## carbon-doped oxide (SiCOH) with one CH3 per Si (amorphous Si₂₂C₂₂O₃₃H₆₆ model), reaction Si-O + NH3 → Si-NH2 + H-O of one molecule with one Si-O bond, at one 1.63 Å bond picked for a low transition state, with the attacked Si bonded to 3 O and 1 C, and the leaving O to 2 Si at an angle of 140° to the bond
transition-state theory on r²SCAN+rVV10 results
remark: not checked against measurements; the glass is a bond-switching model; other bonds change too; rough, as the saddle's unstable mode wasn't resolved; no tunnelling or back reaction
log10 of the pre-exponential factor in s⁻¹ at 900 °C, including the zero-point contribution: 12.3

## complex of one oxygen vacancy and one added chlorine atom near the boundary between an amorphous Al₂O₃ film and bixbyite-phase In₂O₃(001), 0.0 Å into the bixbyite In2O3 from interface 1
DFT (r2SCAN) results
remark: one site in one model; includes a wider rearrangement of the stack; not checked against measurements
reaction energy of defect passivation against Cl₂ molecules, with E_F half the band gap below the conduction band edge of bixbyite-structured In₂O₃ (negative for an exothermic reaction): -2.86 eV
passivation reaction energy (negative if exothermic) from HCl, releasing 1/2 H2 (Fermi level at mid-gap of bixbyite In2O3): -1.89 eV

## excess carbon atom in a-Ta₃₆Si₁₄N₅₀, in one cell, at the highest saddle of the easiest endless path, with nearby atoms N 1.42, Si 1.83, Ta 2.10, Ta 2.11, Ta 2.26 Å away, without zero-point energy
DFT (r2SCAN) results
remark: not checked against measurements; the glass itself settled at a site, which makes this unsure; for H in metallic glasses such barriers are mostly above the measured ones; a learned potential made the glass
diffusion barrier: 2.69 eV

## gas-phase reaction ZrF4(py) → ZrF4 + pyridine, py: pyridine
r²SCAN-D4//PBE0-D3(BJ) results
remark: not checked against measurements
bond dissociation enthalpy, ΔH_298: 99.4 kJ mol⁻¹

## the reaction CH3CH2CH2CH2* → CH3CH2CH2CH* + H* on Rh(211)
harmonic transition-state theory on optB88-vdW//rev-vdW-DF2 results
remark: the same calculation in rev-vdW-DF2 missed its lab check on barriers
log10(k_1/s⁻¹), forward step, T = 200 °C: 10.4
log10(k_1/s⁻¹), forward step, T = 300 °C: 10.9
log10(k_1/s⁻¹), forward step, T = 400 °C: 11.3
base-10 logarithm of the per-site reverse rate constant in s⁻¹ at 300 °C and unit coverages: 8.3

## non-crystalline In–Ga–Zn oxide with [In]:[Ga]:[Zn] = 1:3:2, In atom (neighbours O at 2.04, 2.08, 2.08, 2.24 and 2.25 Å; nearest metal Ga at 3.06 Å; 5.02 Å from the defect) at an O vacancy (charge +1; the missing O was bonded to 3 Ga; nearest metals Ga at 1.7 Å, Ga at 1.8 Å, Ga at 1.9 Å, Zn at 3.5 Å and Zn at 3.5 Å)
LAK on r²SCAN geometries results
remark: a learned potential made the glass; this form is never the stable one in HSE06
s-orbital spin population in the atom's PAW sphere: 0.002 electrons
p-projected spin density integrated over the atomic PAW sphere: 0.001 electrons
d-projected spin population within the atomic PAW sphere: 0.001 electrons

## CNTi₂ in I4₁/amd, tetragonal, tungsten–vacancy pair moving on the titanium sublattice, an ordered alloy
DFT (r2SCAN) results
remark: not checked against measurements
vacancy–solute binding energy, positive for attraction: 0.45 eV

## adsorbate-free Ru(0001), N atom (bonded to 2 C and Si, and to Ru of the surface) of intact adsorbed trimethyl(pyrrolidino)silane, coverage 0.99 per nm²
PBEsol ΔSCF on r²SCAN+rVV10 geometries results
remark: not checked against measurements
core-level N 1s binding-energy shift (relative to N bonded to 2 C and Si in gaseous SiMe3(NC4H8), after adding the adsorbate-free surface's work function): 0.81 eV